* amorphous (Al2O3)0.309(HfO2)0.529(Y2O3)0.162: r²SCAN+rVV10 (remark: a learned potential made the glass) harmonic heat capacity (500 K) 0.479 J/(g K), harmonic heat capacity (600 K) 0.498 J/(g K)
* amorphous (SiO2)0.54(B2O3)0.248(P2O5)0.212: r²SCAN+rVV10 (remark: a learned potential made the glass) harmonic heat capacity (500 K) 1.02 J/(g K), harmonic heat capacity (600 K) 1.10 J/(g K)